According to PET-OMAD-S (machine-learned potential), InAgKCsCl6 (space group F-43m) (remark: doubtful: the cell and its end members may not have kept one structure) has an energy of mixing from Cs2AgInCl6 and K2AgInCl6 in the Fm-3m structure of 0.998 meV/atom.